DFT results

- Si3Ge in the P-4m2 structure with 12.5% Ga occupancy of the Ge sublattice (1.5×10²¹ cm⁻³), ordered alloy, periodic array of neutral dopants, at the undoped r2SCAN lattice, no spin-orbit coupling: TASK on r2SCAN geometries (remark: the same calculation in HSE06 missed its lab check) conductivity effective mass of the undoped host with the same number of holes in the rigid-band model 0.344 m_0, bare plasma energy for the same number of holes in the rigid bands of the undoped host 2.46 eV
- In-substituted Si3Ge (P-4m2, 6.25% of Ge atoms replaced, dopant density 7.5×10²⁰ cm⁻³), ordered alloy, periodic array of neutral dopants, at the undoped r2SCAN lattice, no spin-orbit coupling: r2SCAN (remark: the same calculation in HSE06 missed its lab check) conductivity effective mass of the undoped host with the same number of holes in the rigid-band model 0.344 m_0, bare plasma energy for the same number of holes in the rigid bands of the undoped host 1.74 eV